First-principles data

fluorinated (-111) face of monoclinic-phase HfO₂ carrying 18.3 fluorine atoms per square nanometer, surface F atom (bonded to 2 Hf; 0.2 Å below the adsorbate-free surface's top heavy atom; one of 3 alike) beside intact adsorbed SiMe2(NMe2)2, surface coverage 0.76 nm⁻² by r2SCAN ΔSCF on r2SCAN+rVV10 geometries (remark: its lab check passed, but had no case like this; the surface is metastable, as it has a lower form; a bond of the surface opens) → core-level F 1s binding energy (from the vacuum level of the adsorbate-free surface, calibrated to one measured line) 692.84 eV
the reaction Si(CH3)3(OH)* → Si(CH3)2(OH)* + CH3* on Mo(110) by rev-vdW-DF2 (remark: the saddle is mainly another motion than the bond's breaking) → Si-C distance in the transition state (breaking bond) 1.94 Å, magnitude of the transition state's imaginary frequency (rigid slab) 110 cm-1, net Bader charge on the adsorbate in the transition state -0.38 e, zero-point correction to the forward barrier -0.05 eV
bare C54-phase TiSi₂(001), MoO2Cl2 adsorbed on a full inhibitor layer of butanethiol (bound by BuSH → C4H9S* + H*; 5.1 per nm²), less one molecule per cell,, A = 1.57 nm², P = 10 Pa by transition-state theory on optB88-vdW//r2SCAN+rVV10 (remark: not checked against measurements; the slab has a lower form; with estimated vibrations) → log10 of the equilibrium fractional coverage by the intact molecule, ignoring reactions (400 °C) -0.3
CH₃NC(CH₃)(O)NCH₃ adsorbate on Co(0001) by RPBE//rev-vdW-DF2 (remark: the same calculation in rev-vdW-DF2 missed its lab check) → formation energy (against CH4(g), NH3(g), H2O(g) and H2(g)) 7.00 eV